{"formula": "single In adatom at a square-microfacet (A-type) step on the Re(0001) surface", "xc": "RPBE", "energy at the step's foot relative to the terrace [eV]": -0.570}
{"formula": "a single Ag adatom at a B step (with a triangular microfacet) of Ti(0001)", "xc": "PBEsol", "energy at the step's foot relative to the terrace [eV]": -0.226}
{"formula": "single Mg atom adsorbed at the B step edge (triangular microfacet) of Hf(0001)", "xc": "PBEsol", "energy at the step's foot relative to the terrace [eV]": -0.323}
{"formula": "single Fe adatom at a square-microfacet (A-type) step on the Au(111) surface", "xc": "PBEsol", "remark": "the adatom is metastable, as it's lower once it enters or rearranges the surface", "energy at the step's foot relative to the terrace [eV]": -0.958}
{"formula": "single Ti atom adsorbed at the B step edge (triangular microfacet) of Pt(111)", "xc": "r²SCAN+rVV10", "remark": "the adatom is metastable, as it's lower once it enters or rearranges the surface; the slab's magnetism may be an artefact", "energy at the step's foot relative to the terrace [eV]": -0.859}